Calculated properties

* FeRh2Pt (I-4m2): DFT-r2SCAN colour parameter L* 88, redness (a*) 0.00, b* value 1, CIELAB chroma C* 1
* V2WFe (P4/mmm): DFT-r2SCAN cell volume per atom 14 Å³/atom